Calculated properties

With HISS, we obtain for nitrogen incorporated in place of oxygen in the amorphous InGaZnO₄ network (first shell of the O site before the defect is introduced: Ga at 1.82 Å, In at 2.10 and 2.11 Å) (remark: a learned potential made the glass; not checked against measurements, and a related check on crystals missed; a single hole may be bound too weakly; one site in one model) a charge-state transition level (+/0) under the CBM of 1.94 eV, a charge-state transition level (0/−) under the CBM of 0.53 eV, a charge-state transition level (+/0) referenced to the VBM of 1.32 eV and a charge-state transition level (0/−) referenced to the VBM of 2.72 eV.